Relaxed structures from a DFT study of these cases:
- an O vacancy with added 2 F near the interface of orthorhombic Hf0.5Zr0.5O2(100) on amorphous SiO2
- an O vacancy near the interface of orthorhombic Hf0.5Zr0.5O2(100) on amorphous SiO2

They can include metastable forms and reference structures, such as a clean host or a free molecule. Learned potentials proposed many of the starting structures, and made any amorphous part.

A periodic cell (F2Hf25O173Si37Zr25), relaxed in HSE06:
262
Lattice="11.3069 0 0 0.0483 11.343 0 0 0 25.8547" pbc="T T T"
O 9.691 7.985 0.034
O 11.207 10.249 0.057
O 6.753 1.055 0.158
O 2.889 5.997 0.182
O 4.956 7.639 0.246
O 9.321 1.873 0.263
O 0.347 6.782 0.336
O 7.27 8.843 0.263
O 4.92 4.142 0.397
O 2.457 10.922 0.383
Zr 9.115 4.119 0.949
Zr 2.413 1.83 0.966
Hf 1.096 4.971 0.962
Hf 3.564 9.3 1.081
Zr 11.296 8.594 1.22
Zr 4.654 5.832 1.318
Zr 6.838 10.69 1.285
Hf 10.461 0.602 1.44
Hf 5.919 2.779 1.352
Hf 8.229 7.398 1.417
O 4.246 1.621 1.784
O 10.909 3.705 1.838
O 8.792 10.746 1.752
O 6.593 6.211 1.88
O 1.86 8.462 1.897
O 7.686 3.328 2.419
O 2.014 3.408 2.44
O 5.321 10.091 2.409
O 0.931 1.092 2.458
O 8.888 5.611 2.59
O 9.906 7.931 2.576
O 6.478 1.025 2.738
O 3.203 5.589 2.669
O 4.152 7.922 2.672
O 11.026 10.234 2.697
O 0.705 6.148 2.938
O 5.291 4.056 2.988
O 7.488 8.698 2.964
O 3.017 10.75 3.026
O 9.789 1.634 3.097
Zr 4.597 0.515 3.619
Zr 0.253 2.852 3.619
Zr 2.419 7.328 3.627
Zr 7.058 5.121 3.656
Zr 9.266 9.697 3.735
Hf 7.949 1.816 4.02
Hf 3.429 4.082 4.023
Hf 10.304 6.301 4.024
Hf 5.651 8.595 3.971
Hf 1.259 10.884 3.987
O 3.514 1.997 4.462
O 10.346 4.248 4.519
O 5.837 6.541 4.476
O 1.259 8.802 4.508
O 8.107 11.112 4.531
O 0.512 1.287 5.021
O 7.3 3.563 5.049
O 5.067 10.35 5.027
O 2.756 5.821 5.124
O 9.572 8.099 5.063
O 1.683 3.555 5.226
O 8.477 5.829 5.224
O 6.194 1.298 5.332
O 3.955 8.084 5.271
O 10.721 10.38 5.275
O 9.177 2.035 5.744
O 4.694 4.274 5.703
O 0.193 6.544 5.712
O 6.972 8.833 5.667
O 2.482 11.101 5.709
Zr 2.304 1.806 6.284
Zr 9.105 4.087 6.3
Zr 4.572 6.351 6.288
Zr 0.074 8.637 6.277
Zr 6.852 10.895 6.291
Hf 10.361 0.639 6.611
Hf 8.12 7.435 6.599
Hf 3.647 9.689 6.616
Hf 5.855 2.885 6.66
Hf 1.363 5.144 6.658
O 6.42 6.257 7.113
O 1.919 8.584 7.135
O 4.127 1.767 7.191
O 10.942 4.002 7.162
O 8.672 10.854 7.181
O 0.821 1.147 7.583
O 9.892 7.968 7.646
O 5.4 10.25 7.649
O 7.622 3.446 7.706
O 3.142 5.676 7.691
O 8.762 5.706 7.846
O 11.028 10.232 7.833
O 1.984 3.408 7.929
O 4.262 7.998 7.872
O 6.513 1.171 7.969
O 0.753 6.288 8.332
O 7.518 8.592 8.32
O 9.774 1.772 8.4
O 5.242 3.98 8.405
O 3.064 10.849 8.366
Zr 0.172 2.902 8.942
Zr 6.928 5.234 8.912
Zr 2.493 7.453 8.883
Zr 9.224 9.75 8.888
Zr 4.736 0.662 8.961
Hf 10.208 6.43 9.186
Hf 1.219 10.846 9.154
Hf 7.935 1.933 9.335
Hf 3.418 4.062 9.346
Hf 5.699 8.722 9.287
O 5.704 6.637 9.684
O 1.205 8.789 9.652
O 10.297 4.371 9.808
O 3.563 1.995 10.026
O 8.294 11.284 9.977
O 0.671 1.256 10.087
O 2.736 5.858 10.249
O 9.595 8.173 10.239
O 5.162 10.488 10.237
O 7.297 3.709 10.387
O 8.411 5.98 10.412
O 10.709 10.41 10.377
O 6.197 1.465 10.609
O 1.628 3.57 10.604
O 3.887 8.238 10.552
O 7.013 8.965 10.944
O 4.672 4.361 11.021
O 0.031 6.581 10.992
O 9.172 2.216 11.088
O 2.239 10.862 11.108
Zr 4.445 6.45 11.447
Zr 0.127 8.684 11.441
Zr 2.157 1.583 11.531
Zr 9.018 4.278 11.487
Hf 9.93 0.409 11.694
Zr 6.716 10.972 11.669
Hf 1.235 5.273 11.842
Hf 8.226 7.569 11.841
Hf 5.852 3.05 12.064
O 6.376 6.422 12.154
O 1.813 8.283 12.303
Hf 3.325 9.565 12.34
O 10.903 4.054 12.406
O 0.278 1.422 12.589
O 8.416 11.097 12.608
O 3.007 5.813 12.834
O 9.905 8.154 12.893
O 3.409 0.862 12.981
O 8.758 5.789 12.997
O 10.939 10.318 12.961
O 6.033 1.275 13.1
O 5.186 10.375 13.096
O 7.335 3.852 13.204
O 4.603 7.768 13.186
Si 0.019 2.812 13.348
O 1.749 3.226 13.264
O 4.386 3.331 13.47
O 7.297 8.3 13.541
Si 6.094 7.276 13.569
Si 4.777 0.488 13.776
F 9.771 2.487 13.787
O 0.787 5.862 13.766
Si 10.341 9.249 14.028
Si 7.755 5.162 14.13
O 2.721 9.833 14.24
Si 3.046 3.442 14.328
Si 2.265 6.09 14.318
O 6.455 6.054 14.615
O 0.312 8.723 14.853
F 0.307 2.64 15.079
O 2.835 4.819 15.146
O 9.214 9.562 15.149
O 2.531 7.388 15.219
Si 1.888 8.877 15.211
O 4.78 0.662 15.402
O 2.857 2.309 15.479
O 8.631 4.965 15.481
O 0.426 0.228 16.061
Si 11.23 1.688 16.406
Si 4.119 1.82 16.351
O 9.64 1.703 16.544
O 5.08 3.132 16.523
O 9.528 7.298 16.454
Si 9.217 8.884 16.628
Si 9.385 5.712 16.709
O 1.798 9.451 16.755
O 10.768 4.897 17.002
Si 0.565 10.38 17.207
O 7.516 3.01 17.309
O 7.796 9.098 17.425
O 10.451 9.612 17.416
O 0.635 2.607 17.494
Si 6.059 3.54 17.739
Si 8.745 2.148 17.833
O 3.688 1.39 17.864
O 6.129 5.111 18.142
O 8.657 5.53 18.127
Si 11.07 3.811 18.177
O 0.82 11.276 18.537
O 8.217 0.841 18.594
O 9.738 3.058 18.74
Si 7.089 8.882 18.895
O 5.586 2.706 19.038
Si 7.352 5.776 19.012
O 5.481 9.035 19.194
Si 4.262 1.83 19.334
O 7.321 7.348 19.293
O 0.604 4.397 19.377
O 1.323 6.91 19.731
O 7.807 9.935 19.891
Si 8.465 0.035 19.974
Si 0.314 10.919 20.035
O 4.694 0.513 20.135
O 0.566 9.348 20.114
O 10.073 11.207 20.21
O 3.313 2.653 20.374
O 7.475 5.043 20.436
Si 1.17 5.456 20.419
O 3.108 8.747 20.44
Si 1.585 8.237 20.619
Si 4.715 8.79 20.625
O 2.63 5.064 20.934
O 1.018 0.425 21.157
O 7.929 0.923 21.186
O 5.087 4.346 21.216
Si 3.578 3.881 21.435
O 5.202 7.441 21.373
Si 4.696 0.156 21.719
Si 6.586 4.609 21.711
O 0.196 5.55 21.705
O 5.106 9.938 21.702
O 1.112 7.949 22.142
O 7.229 3.256 22.282
O 3.276 0.397 22.387
Si 7.24 1.659 22.417
O 5.749 1.061 22.539
Si 1.708 0.636 22.589
O 6.507 5.765 22.841
Si 0.474 6.641 22.876
Si 5.475 7.014 22.916
O 3.376 3.639 23.027
O 1.401 2.114 23.166
O 4.102 6.666 23.673
O 10.417 6.795 23.714
O 1.239 10.905 23.692
O 8.094 1.375 23.767
O 6.179 8.21 23.768
O 1.633 6.211 23.892
Si 2.51 2.838 24.148
Si 2.85 6.939 24.696
O 3.309 1.728 24.982
O 2.686 8.467 25.181
Si 7.942 1.89 25.273
Si 10.199 6.448 25.299
Si 5.886 8.669 25.273
Si 1.148 11.087 25.281
O 1.873 3.574 25.498
O 10.688 4.804 25.537
O 7.459 3.392 25.631
O 5.217 10.093 25.651
O 0.596 1.21 25.791
O 8.65 5.898 25.837

A periodic cell (F2Hf25O173Si37Zr25), relaxed in HSE06:
262
Lattice="11.3069 0 0 0.0483 11.343 0 0 0 25.8547" pbc="T T T"
O 9.711 7.969 0.005
O 11.209 10.238 0.08
O 6.726 1.074 0.247
O 2.894 5.976 0.167
O 4.98 7.626 0.223
O 7.29 8.841 0.226
O 9.309 1.911 0.326
O 0.369 6.779 0.302
O 4.888 4.127 0.43
O 2.469 10.897 0.378
Zr 2.415 1.835 0.965
Zr 9.119 4.14 0.988
Hf 1.106 4.972 0.962
Hf 3.576 9.249 0.999
Zr 11.301 8.575 1.22
Zr 4.658 5.834 1.317
Zr 6.835 10.665 1.297
Hf 5.911 2.796 1.413
Hf 8.233 7.403 1.393
Hf 10.466 0.608 1.459
O 4.233 1.636 1.802
O 8.795 10.767 1.76
O 10.916 3.735 1.873
O 6.605 6.211 1.875
O 1.878 8.471 1.87
O 2.022 3.425 2.446
O 5.296 10.115 2.395
O 0.934 1.113 2.476
O 7.696 3.346 2.471
O 8.898 5.633 2.598
O 4.168 7.933 2.647
O 9.89 7.952 2.564
O 3.2 5.611 2.667
O 11.035 10.243 2.71
O 6.472 1.04 2.781
O 0.708 6.205 2.93
O 7.475 8.748 2.923
O 5.297 4.089 3.016
O 9.806 1.645 3.124
O 3.009 10.791 3.078
Zr 4.583 0.536 3.63
Zr 0.265 2.872 3.632
Zr 2.434 7.364 3.616
Zr 7.072 5.15 3.672
Zr 9.27 9.725 3.73
Hf 7.958 1.84 4.04
Hf 3.434 4.116 4.036
Hf 10.318 6.335 4.027
Hf 5.651 8.632 3.961
Hf 1.258 10.914 4.008
O 3.532 2.038 4.489
O 10.367 4.284 4.531
O 5.851 6.581 4.471
O 1.269 8.828 4.507
O 8.123 11.135 4.535
O 5.086 10.383 5.035
O 0.53 1.324 5.063
O 7.316 3.599 5.075
O 2.77 5.864 5.125
O 9.592 8.133 5.055
O 1.696 3.595 5.236
O 8.492 5.865 5.224
O 3.969 8.126 5.264
O 10.738 10.415 5.296
O 6.226 1.331 5.361
O 6.994 8.867 5.649
O 4.707 4.316 5.714
O 0.201 6.578 5.719
O 2.488 11.141 5.741
O 9.2 2.07 5.765
Zr 2.331 1.85 6.301
Zr 9.135 4.124 6.304
Zr 4.6 6.391 6.284
Zr 0.094 8.675 6.284
Zr 6.883 10.928 6.294
Hf 10.395 0.682 6.635
Hf 8.144 7.48 6.591
Hf 3.668 9.733 6.619
Hf 5.887 2.926 6.668
Hf 1.387 5.191 6.661
O 6.452 6.297 7.107
O 1.945 8.613 7.128
O 4.151 1.809 7.201
O 10.971 4.04 7.18
O 8.708 10.898 7.165
O 9.916 8.018 7.639
O 0.859 1.2 7.654
O 7.661 3.488 7.718
O 3.172 5.725 7.691
O 5.422 10.301 7.655
O 8.8 5.752 7.839
O 2.016 3.461 7.925
O 4.296 8.045 7.87
O 11.057 10.29 7.867
O 6.533 1.235 7.976
O 0.791 6.348 8.336
O 7.547 8.642 8.304
O 9.808 1.81 8.432
O 5.285 4.035 8.406
O 3.08 10.878 8.391
Zr 6.986 5.274 8.904
Zr 2.524 7.522 8.876
Zr 9.23 9.822 8.905
Zr 4.771 0.695 8.964
Zr 0.212 2.958 8.962
Hf 10.238 6.499 9.173
Hf 1.235 10.929 9.19
Hf 7.968 1.967 9.343
Hf 3.463 4.118 9.324
Hf 5.741 8.778 9.283
O 5.764 6.683 9.671
O 1.247 8.879 9.657
O 10.347 4.431 9.804
O 8.196 11.304 9.873
O 3.558 2.038 9.982
O 0.627 1.316 10.22
O 2.8 5.917 10.233
O 9.646 8.243 10.231
O 5.198 10.531 10.249
O 7.363 3.763 10.394
O 8.467 6.043 10.403
O 10.718 10.5 10.43
O 3.94 8.274 10.537
O 6.215 1.526 10.62
O 1.652 3.65 10.574
O 7.062 9.009 10.937
O 4.713 4.372 11.026
O 0.064 6.663 10.978
O 9.222 2.259 11.15
O 2.299 10.95 11.151
Zr 4.545 6.482 11.419
Zr 2.249 1.67 11.527
Zr 9.096 4.34 11.483
Zr 0.166 8.76 11.45
Zr 6.815 11.032 11.65
Hf 10.163 0.55 11.807
Hf 1.329 5.402 11.788
Hf 8.295 7.635 11.838
Hf 5.966 3.102 12.075
O 6.459 6.455 12.148
O 1.866 8.317 12.263
Hf 3.408 9.576 12.291
O 10.964 4.109 12.436
O 8.553 11.181 12.515
O 0.376 1.654 12.83
O 3.107 5.912 12.795
O 3.573 1.116 12.93
O 9.95 8.281 12.888
O 8.847 5.874 12.996
O 11.054 10.413 13.035
O 6.18 1.326 13.13
O 2.078 3.423 13.135
O 5.215 10.468 13.054
O 7.518 3.88 13.169
O 4.693 7.832 13.15
Si 0.458 3.139 13.423
O 7.356 8.365 13.531
O 4.675 3.514 13.583
Si 6.171 7.321 13.559
O 0.905 5.949 13.714
Si 4.87 0.579 13.753
Si 7.85 5.206 14.113
Si 10.414 9.323 14.069
O 2.754 9.93 14.158
Si 3.284 3.598 14.34
Si 2.378 6.199 14.28
O 6.545 6.095 14.596
O 0.386 8.717 14.83
F 10.032 1.787 14.867
F 0.295 3.551 14.906
O 2.99 4.965 15.133
O 2.651 7.503 15.159
Si 1.957 8.968 15.162
O 9.288 9.599 15.203
O 4.78 0.705 15.379
O 2.894 2.418 15.385
O 8.683 4.921 15.463
O 0.183 0.084 16.05
Si 10.613 1.394 16.301
Si 4.081 1.85 16.317
O 9.481 7.281 16.397
O 5.045 3.156 16.506
Si 9.367 5.709 16.713
Si 9.254 8.864 16.665
O 1.88 9.529 16.699
O 9.257 1.09 17.099
O 0.171 2.475 17.137
O 10.745 4.96 17.09
Si 0.58 10.335 17.212
O 7.439 2.987 17.413
O 7.835 9.089 17.474
O 10.541 9.445 17.481
O 3.604 1.404 17.809
Si 5.976 3.563 17.755
Si 10.964 3.697 18.085
O 6.04 5.14 18.131
O 8.563 5.529 18.081
Si 8.525 2.071 18.151
O 0.916 11.192 18.548
O 9.639 3.062 18.793
Si 7.075 8.845 18.918
O 5.427 2.759 19.035
Si 7.287 5.757 18.999
O 7.791 1.082 19.174
O 5.454 8.979 19.167
Si 4.157 1.81 19.3
O 0.648 4.173 19.26
O 7.302 7.316 19.336
O 1.163 6.788 19.641
O 10.022 11.189 19.932
O 7.758 9.87 19.96
Si 0.27 10.852 19.992
O 4.622 0.484 20.073
O 0.5 9.279 20.141
Si 8.453 11.303 20.16
Si 1.111 5.306 20.304
O 3.047 8.559 20.319
O 3.201 2.586 20.371
O 7.408 4.958 20.387
Si 1.505 8.104 20.534
Si 4.643 8.695 20.57
O 2.606 5.029 20.826
O 0.862 0.355 21.191
O 5.031 4.242 21.241
Si 3.501 3.832 21.401
O 5.183 7.379 21.351
O 8.14 0.54 21.619
O 0.189 5.38 21.648
O 4.94 9.872 21.645
Si 4.614 0.107 21.653
Si 6.551 4.488 21.669
O 7.222 3.103 22.149
O 1.096 7.791 22.068
O 3.202 0.408 22.323
O 5.723 0.955 22.468
Si 7.232 1.528 22.485
Si 1.632 0.596 22.577
O 6.494 5.659 22.798
Si 0.47 6.489 22.813
Si 5.481 6.93 22.882
O 3.256 3.624 22.993
O 1.317 2.064 23.18
O 4.114 6.593 23.657
O 10.426 6.689 23.674
O 6.196 8.129 23.737
O 1.232 10.862 23.709
O 8.005 1.411 23.892
O 1.634 6.118 23.858
Si 2.437 2.808 24.132
Si 2.844 6.875 24.651
O 3.266 1.715 24.965
O 2.702 8.413 25.127
Si 5.912 8.642 25.228
Si 10.212 6.428 25.277
Si 1.148 11.07 25.292
Si 7.908 1.922 25.376
O 1.839 3.556 25.499
O 10.689 4.79 25.563
O 5.236 10.067 25.606
O 7.426 3.424 25.72
O 0.592 1.192 25.809
O 8.656 5.895 25.832
